According to PBEsol on HSE06 geometries, Cu on Al's site in α-Al2O3 (space group R-3c) (charge 0, spin 1, about C3 symmetry) has a net spin magnetization summed over all Al sites of 0.01 electrons, a net spin magnetization summed over all Cu sites of 0.93 electrons and a net spin magnetization summed over all O sites of 1.06 electrons.
At the r²SCAN level, Ta on Hf's site in HfZrO4 (space group P21) (an ordered alloy) (remark: the spin is unsure) shows a μ_Ta in the PAW sphere at defect charge state q = -1 of 1.09 μB and a μ_Ta in the PAW sphere at defect charge state q = -2 of 0.50 μB.
According to scalar-relativistic Hartree-Fock, the F–Pt pair (neutral atoms, isolated) (lowest state found, head-on (180° c.m. scattering), c.m. energies) (remark: not checked against measurements) has an internuclear separation at closest approach for E = 1000 eV of 0.507 Å and an internuclear separation at closest approach for E = 3000 eV of 0.3453 Å.
At the transition-state theory on rev-vdW-DF2//r2SCAN+rVV10 level, the reaction AlMe3 → C3H8Al* + H* (by C-H scission; AlMe3 = trimethylaluminium) at a full inhibitor layer of acetic acid (bound by AcOH → C2H3O2* + ½ H2; 6.7 per nm²), less one molecule per cell, on clean (111) facet of Cu (1.48 nm² supercell, gas pressure 10 Pa) (remark: not checked against measurements; the inhibitors move aside, over an unknown barrier; with estimated vibrations) shows a log10 of the first-order rate constant for reaction of the adsorbed species, in s⁻¹, at 250 °C of -1.3.